First-principles data

- C14H10B2Cl4O4 (space group P-1): r2SCAN+D4 (remark: doubtful) directionally averaged hole effective mass (harmonic mean) 3.622 m_e
- Ga₃Al₄P₆As (space group No. 160): optB88-vdW directionally averaged hole effective mass (harmonic mean) 0.276 m_e